4H-SiC (space group P63mc), Sb on C's site, 4H polytype, hexagonal (h) C site, neutral, 1 unpaired electron, 1e20 defects/cm³, averaged over directions by PBEsol (partly with r²SCAN force constants) + T-matrix and Boltzmann transport (remark: the same calculation in r2SCAN missed its lab check; leaves out scattering by the defect's spin or reorientation; from a small supercell, whose images affect the defect strongly; sensitive to a small gap between the defect's levels) => phonon thermal conductivity at 300 K with the defect's mass mismatch but unchanged force constants 148 W m-1 K-1, lattice thermal conductivity at 300 K with defect scattering from force-constant changes only 217 W m-1 K-1